First-principles data

Ta45N30O25 in the amorphous state, quenched from the melt by DFT (PBEsol) (remark: a learned potential made the glass) → density 11.9 g/cm³
solid Fe2(StBu)2(NO)4, molecular solid, C2/m, 1 f.u. per primitive cell by rev-vdW-DF2 → density 1.728 g/cm³, lattice constant along the unique axis 12.435 Å, lowest optical phonon wavenumber at Γ 30 cm-1
Rh in Fm-3m, randomly placed Cu atoms on Rh sites, N_defects/N_sites = 2.9/100 by DFT (PBEsol) → density 12.6 g/cm³, volume change from the perfect crystal with as many sites (uncertain by 0.5 points or more) -0.3 %
Ru in P6_3/mmc, randomly placed Ni atoms on Ru sites, N_defects/N_sites = 3.1/100 by DFT (PBEsol) → density 12.6 g/cm³, volume change from the perfect crystal with as many sites (uncertain by 0.5 points or more) -0.7 %
Ir in Fm-3m, randomly placed S atoms on Ir sites, N_defects/N_sites = 2.9/100 by DFT (PBEsol) (remark: not fully relaxed) → density 22.0 g/cm³, volume change from the perfect crystal with as many sites (uncertain by 0.5 points or more) 0.4 %
tin-doped ZrO2 in the polar Pca2_1 phase, Sn on 6.25% of cation sites, (111) film, εxx = εyy = +2%, single SQS cell (Zr30Sn2O64) by r2SCAN+rVV10 → density 5.977 g/cm³, effective polar phonon frequency 284 cm-1
BiRh(O2CCF3)4(cr), molecular crystal, Pna2₁ (No. 33), 4 formula units per cell by rev-vdW-DF2 → density 3.209 g/cm³, shortest lattice constant 9.880 Å, middle lattice constant 12.345 Å, longest lattice constant 12.965 Å
Ti48B12N40 in the amorphous state, quenched from the melt by DFT (PBEsol) (remark: some light atoms bonded to each other; a learned potential made the glass) → density 4.67 g/cm³
Ti60Si15N25 in the amorphous state, quenched from the melt by DFT (PBEsol) (remark: a learned potential made the glass) → density 4.64 g/cm³
W in Im-3m, randomly placed Ti atoms on W sites, N_defects/N_sites = 6.0/100 by DFT (PBEsol) → density 18.8 g/cm³, volume change from the perfect crystal with as many sites (uncertain by 0.5 points or more) -0.3 %
amorphous Ti45W30N25, melt-quenched by DFT (PBEsol) (remark: its elements have begun to separate, so it may depend on the cell's size; a learned potential made the glass) → density 9.94 g/cm³
amorphous Ta36Al24C40, melt-quenched by DFT (PBEsol) (remark: some light atoms bonded to each other; a learned potential made the glass) → density 9.94 g/cm³
w-ZnO with Na at 8.33% of the metal sites and charge-balancing vacancies at 4.17% of the O sites, unstressed, disorder represented by a single Zn44Na4O46 quasirandom cell by r2SCAN+rVV10 → density 5.330 g/cm³, effective polar phonon frequency (perpendicular to c) 390 cm-1, effective polar phonon frequency (along c) 375 cm-1
Y,Ce-codoped t-HfO2 (P42/nmc) with 6.25% Y and 3.12% Ce on the cation sublattice and 1.56% of O sites vacant for charge compensation, unstressed, disorder represented by a single Hf29Y2CeO63 quasirandom cell by r2SCAN+rVV10 (remark: the tetragonal cell is distorted, and is tetragonal only on average) → density 10.084 g/cm³, effective polar phonon frequency 214 cm-1
solid Gd(C9H19N2)(C5Me5)2 (C9H19N2 has SMILES CCC(=NC(C)C)[N-]C(C)C), molecular crystal, space group P21/c, 4 formula units per primitive cell, hypothetical packing copied from the Y analogue by rev-vdW-DF2 → density 1.394 g/cm³, lattice constant along the unique axis 25.902 Å
RhAl in Pm-3m, randomly placed Mg atoms on Al sites, c = 11.8/100 per lattice site, or 24% relative to Al sites only by DFT (PBEsol) → density 8.01 g/cm³, volume change from the perfect crystal with as many sites (uncertain by 0.5 points or more) 2.2 %